First-principles data

G0W0 from r2SCAN run on Li2InPO2N2 in Pmn21 finished: electron energy at the onset of rapid impact ionization from G0W0 = 10.8 eV, calculated G0W0 quasiparticle gap used in the ionisation rate calculation = 4.38 eV, G0W0 onset of fast hole-initiated impact ionisation = 8.2 eV, G_0W_0 lifetime τ_e at E − E_CBM = 15 eV = 2.15 fs
G0W0 from r2SCAN run on CdZnInOF5 in Pca21 finished: electron energy at the onset of rapid impact ionization from G0W0 = 13.0 eV, calculated G0W0 quasiparticle gap used in the ionisation rate calculation = 4.09 eV, G0W0 onset of fast hole-initiated impact ionisation = 13.0 eV, G_0W_0 lifetime τ_e at E − E_CBM = 15 eV = 5.54 fs
G0W0 from r2SCAN run on Ca4HfN4 in #2 finished: electron energy at the onset of rapid impact ionization from G0W0 = 6.6 eV, calculated G0W0 quasiparticle gap used in the ionisation rate calculation = 2.32 eV, G0W0 onset of fast hole-initiated impact ionisation = 11.9 eV, G_0W_0 lifetime τ_e at E − E_CBM = 15 eV = 0.50 fs
G0W0 from r2SCAN run on InSe2 in #12 finished: electron energy at the onset of rapid impact ionization from G0W0 = 4.6 eV, calculated G0W0 quasiparticle gap used in the ionisation rate calculation = 1.02 eV, G0W0 onset of fast hole-initiated impact ionisation = 3.1 eV, G_0W_0 lifetime τ_e at E − E_CBM = 15 eV = 0.58 fs
G0W0 from r2SCAN run on CsKHgGe in #62 finished: electron energy at the onset of rapid impact ionization from G0W0 = 2.7 eV, calculated G0W0 quasiparticle gap used in the ionisation rate calculation = 0.50 eV, G0W0 onset of fast hole-initiated impact ionisation = 1.5 eV, G_0W_0 lifetime τ_e at E − E_CBM = 15 eV = 0.47 fs
G0W0 from r2SCAN run on barium ditelluride (BaTe2) in #194 finished: electron energy at the onset of rapid impact ionization from G0W0 = 4.1 eV, calculated G0W0 quasiparticle gap used in the ionisation rate calculation = 2.26 eV, G0W0 onset of fast hole-initiated impact ionisation = 9.0 eV, G_0W_0 lifetime τ_e at E − E_CBM = 15 eV = 0.54 fs
G0W0 from r2SCAN run on Ra2PbTiO6 in #38 finished: electron energy at the onset of rapid impact ionization from G0W0 = 10.0 eV, calculated G0W0 quasiparticle gap used in the ionisation rate calculation = 1.71 eV, G0W0 onset of fast hole-initiated impact ionisation = 3.3 eV, G_0W_0 lifetime τ_e at E − E_CBM = 15 eV = 2.18 fs
G0W0 from r2SCAN run on ordered Cs2Hg0.5Cd0.5Sn in #2 finished: electron energy at the onset of rapid impact ionization from G0W0 = 2.2 eV, calculated G0W0 quasiparticle gap used in the ionisation rate calculation = 0.69 eV, G_0W_0 lifetime τ_e at E − E_CBM = 15 eV = 0.49 fs
G0W0 from r2SCAN run on Li3Ca4NbSi4 in #215 finished: electron energy at the onset of rapid impact ionization from G0W0 = 2.3 eV, calculated G0W0 quasiparticle gap used in the ionisation rate calculation = 0.63 eV, G0W0 onset of fast hole-initiated impact ionisation = 1.6 eV, G_0W_0 lifetime τ_e at E − E_CBM = 15 eV = 0.27 fs